Calculated properties

When interstitial O in monoclinic ZrO2 [P21/c] (charge +1, spin 1/2, about C1 symmetry, nucleus: Zr with 8 O at 2.10 to 2.30 Å, 2.19 Å from the atom with the most spin) is calculated with r²SCAN on HSE06 geometries (remark: this charge is never the stable one; the sign means little, as η is near 1), the quadrupole coupling eQVzz/h of ⁹¹Zr is 32.7 MHz.